Computed values

| Crystal | Space group | Case | Method | Result |
|---|---|---|---|---|
| Ba2Sr6AlV3O16 | P-1 | - | r2SCAN+U | volume per atom 14 Å3/atom |
| tetragonal ZrNb$_2$Bi | #129 | - | r2SCAN | volume per atom 23 Å3/atom |
| monoclinic Ta$_2$FeOsAl$_2$ | #11 | (1 2 $\bar{1}$) face | r2SCAN | γ$_{surf}$ 2.7 J m⁻² |
| orthorhombic Cs$_8$(N$_3$)$_7$(OH) | #25 | - | derived from HSE06, and from the study of self-trapping (r2SCAN, with the carrier's self-interaction removed), with any spin-orbit correction | theoretical bandgap with any SOC correction, minus the depth of the hole polaron level 2.45 eV |
| monoclinic Y$_2$(CN$_2$)$_3$ | #12 | - | HSE06 | theoretical minimum vertical gap between the valence and conduction bands 3.80 eV; ρ$_{calc}$ 3.53 g cm⁻³; energy above the lowest-energy combination of other phases 19 meV/atom |
| tetragonal BaNiC$_2$ | #129 | - | PBEsol | ρ$_{calc}$ 4.50 g cm⁻³; energy above the lowest-energy combination of other phases 121 meV/atom |
| LiAg2VS4 | I-4 | (112) surface | r2SCAN+rVV10 | γ$_{surf}$ 0.5 J m⁻² |
| hexagonal Pd$_2$HfGa | #194 | (21$\bar{3}$0) face | PBEsol | WF 4.3 eV |